First-principles data

rev-vdW-DF2 run on CF2C(O)O adsorbed on Rh(211) (remark: this method missed its lab check) finished: formation energy (against H2O(g), CH4(g), HF(g) and H2(g)) = 3.48 eV
r²SCAN run on one N atom replacing one O atom in amorphous In-Ga-Zn oxide (In:Ga:Zn atomic ratio 2:1:2), E_F at CBM, vs. ½N2 and ½O2, original O-site coordination: 1 Ga (1.90 Å) + 3 Zn (2.05, 2.05, 2.05 Å) (remark: a learned potential made the glass; not checked against measurements, and a related check on crystals missed; one site in one model) finished: formation energy (charge +1) = 4.08 eV, formation energy (charge -1) = 4.19 eV
r²SCAN run on one N atom replacing one O atom in amorphous In-Ga-Zn oxide (In:Ga:Zn atomic ratio 5:1:3), at an O site originally bonded to In at 2.07 Å, Zn at 2.15 Å, In at 2.23 Å, In at 2.34 Å, Fermi level at the conduction band minimum, against ½N2 and ½O2 (remark: a learned potential made the glass; not checked against measurements, and a related check on crystals missed; a single hole may be bound too weakly; one site in one model; may include the glass's own relaxation) finished: formation energy (charge 0) = 4.46 eV
HSE06 (relaxed in HSE06) run on interstitially incorporated O2 molecule in amorphous-phase In2O3, at a site next to a void, relaxing in charge state 0 to triplet O2 with one O–In bond of 2.50 Å and the other O not bonded to any metal, Fermi level at the CBM, relative to O2 gas (remark: a learned potential made the glass; not checked against measurements, and a related check on crystals missed; without dispersion; one site in one model; includes a lasting rearrangement of the glass) finished: formation energy (charge -2) = 0.03 eV
r²SCAN run on an N vacancy near the interface of SiO2 on Si3N4, 3.6 Å into the amorphous Si3N4 from interface 2, at a site bonded to 3 Si, Fermi level at the VBM of amorphous Si3N4, against N2 molecules (remark: one site in one model; not checked against measurements) finished: formation energy (charge 0) = 3.93 eV, formation energy (charge -1) = 6.24 eV
HISS run on amorphous indium zinc oxide (In:Zn = 5:1 in atomic ratio) with interstitial oxygen, at a site where it rests at charge 0 as a peroxide ion, with O bonded to In at 2.19 Å, In at 2.26 Å, In at 2.37 Å, and O bonded to In at 2.18 Å, Zn at 2.20 Å, In at 2.23 Å, Fermi level at the conduction band minimum, against ½O2 (remark: a learned potential made the glass; not checked against measurements, and a related check on crystals missed; one site in one model) finished: formation energy (charge 0) = 0.41 eV, formation energy (charge -2) = -1.41 eV
rev-vdW-DF2 run on cyclo[CH(SiCl)CHCHCHCH](ads) on NiSi2(111), Si-terminated (remark: this method missed its lab check) finished: formation energy (against HCl(g), SiH4(g), CH4(g) and H2(g)) = 3.98 eV
RPBE//rev-vdW-DF2 run on Mo(HBr)(NH2)Br2 on Mo/N-terminated β-Mo2N(001) (remark: the same calculation in rev-vdW-DF2 missed its lab check; some starts fell apart, so it may be short-lived) finished: formation energy (against Mo(s), HBr(g), NH3(g) and H2(g)) = -2.39 eV
rev-vdW-DF2 run on CH3CH2C(O)CHCHCHCH_ads on cobalt (0001) (remark: this method missed its lab check) finished: formation energy (against CH4(g), H2O(g) and H2(g)) = 5.81 eV
HSE06 (relaxed in HSE06) run on O vacancy holding two H in amorphous In-Ga-Zn oxide (In:Ga:Zn = 3:2:1), mean over sites, E_F = E_CBM, vs. ½O2 and ½H2 (remark: a learned potential made the glass; not checked against measurements) finished: formation energy (charge +2) = 2.51 eV, formation energy (charge 0) = 3.91 eV
rev-vdW-DF2 run on NH2N adsorbed on Ru(0001) (remark: this method missed its lab check) finished: formation energy (against NH3(g) and H2(g)) = 0.47 eV
HSE06 run on O2_i molecule in a-In-Ga-Zn-O at an In:Ga:Zn atomic ratio of 2:3:1, at a void-edge site hosting molecular O2 (S = 1) at q = 0, neither O coordinated to a metal, E_F = E_C, O2 gas reference (remark: a learned potential made the glass; not checked against measurements, and a related check on crystals missed; without dispersion; one site in one model) finished: formation energy (charge 0) = 1.16 eV, formation energy (charge -1) = 0.86 eV, formation energy (charge -2) = -0.38 eV
optB88-vdW//rev-vdW-DF2 run on CH2C(CH)N* on Si-terminated CoSi2(111) (remark: the same calculation in rev-vdW-DF2 missed its lab check) finished: formation energy (against CH4(g), NH3(g) and H2(g)) = 3.44 eV
HSE06 run on an N vacancy near the interface of Si3N4 on the polar faces of Al0.25Ga0.75N, 3.4 Å into the amorphous Si3N4 from interface 1, the metal face, (0001), of Al0.25Ga0.75N against Si3N4, at a site bonded to 3 Si, Fermi level at the VBM of Al0.25Ga0.75N, against N2 molecules (remark: one site in one model; not checked against measurements) finished: formation energy (charge +1) = 2.49 eV
RPBE//rev-vdW-DF2 run on cyclo[CH(SiH)CHCHCHCH] adsorbed on the Si-terminated (112) surface of tetragonal MoSi2 (remark: the same calculation in rev-vdW-DF2 missed its lab check; the surface itself rearranges) finished: formation energy (against SiH4(g), CH4(g) and H2(g)) = 6.36 eV
HSE06 run on oxygen vacancy occupied by one hydrogen atom in low-density amorphous InGaZnO4 (ρ = 5.24 g/cm³), site neighbors: 2 × In and 2 × Zn, 3-site mean, Fermi level: CBM, references: ½O2, ½H2 (remark: a learned potential made the glass; not checked against measurements) finished: formation energy (charge +1) = 3.32 eV